When Li2AuGe (F-43m) is calculated with DFT (r2SCAN), the second-order elastic constant C<sub>11</sub> is 88.9 GPa, the second-order elastic constant C<sub>12</sub> is 63.1 GPa and the second-order elastic constant C<sub>44</sub> is 65.5 GPa.
We ran DFT (r2SCAN) on CuZn<sub>2</sub>AsO<sub>6</sub> (No. 15) and found that its atomic volume is 10.4 Å³ per atom.
When the Sc-Mg-Zr compound Sc<sub>2</sub>MgZr<sub>5</sub> (No. 38) is calculated with DFT (r2SCAN), the Sc 3d orbital occupancy per atom is 1.8, the E<sub>F</sub>-referenced center of mass of the occupied Sc 3d partial DOS is -1.06 eV, the Zr 4d orbital occupancy per atom is 3.2 and the E<sub>F</sub>-referenced center of mass of the occupied Zr 4d partial DOS is -1.16 eV.
We ran DFT (r2SCAN) on the Nb-W-Ga compound Nb<sub>14</sub>WGa (No. 123) and found that its atomic volume is 17.7 Å³ per atom.